Calculations on Cu3Mg (Pm-3m) with RPA@r2SCAN (remark: doubtful: it includes the strain energy of another functional's geometry) yield a formation energy of -0.04 eV per atom. Calculations on ordered Zn₀.₅Hg₀.₅S (#11) with r2SCAN+rVV10 yield a formation energy of -0.51 eV per atom. Calculations on ordered Mg₀.₅Cd₀.₂₅Hg₀.₂₅Se₀.₂₅Te₀.₇₅ (#6) with rSCAN (remark: doubtful: it includes the strain energy of another functional's geometry) yield a formation energy of -0.76 eV per atom. With r2SCAN+SOC, we obtain for Ba₄Zr₃Te₁₀ (#139) (remark: doubtful: it includes the strain energy of another functional's geometry) a formation energy of -1.43 eV per atom.